WO3 in Cmmm, no. 65, neutral copper in an interstitial position (Cu_i), 32-atom supercell at +0.75% equibiaxial strain parallel to (110), W-rich growth conditions by PBE (remark: doubtful: it includes the strain energy of another functional's geometry) → formation energy 0.97 eV
beta-PtI2, (110) slab, thickness t = 10.3 Å by HSE06@PBE → calculated band gap Eg 0.99 eV
cubic Laves phase YAl2, neutral aluminum-site vacancy (V_Al), Y-rich limit, 24-atom supercell by MACE-MPA-0 (machine-learned potential) → formation energy 0.92 eV
SnGeSi in Cm, (010) surface, 8.3 Å film, hydrogen-capped by PBEsol → IP 4.60 eV
monoclinic KO3Cl, (010) slab, thickness t = 8.4 Å by HSE06@PBE → electron affinity 0.97 eV
Mn2Co21B6 in Fm-3m, Fe substituting for Co (12-fold site), 1 in 21 by PBE → mean density of states in a window of roughly ±0.4 eV centred on EF 1.145 states/eV per atom, spin polarization around the Fermi energy -21.83 %, total magnetization of the cell 25.98 Bohr magnetons, largest local spin magnetic moment μ_spin 2.522 Bohr magnetons
W, (001) film, about 8 Å thick by PBE+rVV10L → mean density of states in a window of roughly ±0.2 eV centred on EF 0.816 states/eV per atom
Ga3P2As in P3m1, no. 156, (11-20) slab, thickness t = 5.8 Å by HSE06@PBE → IP 5.67 eV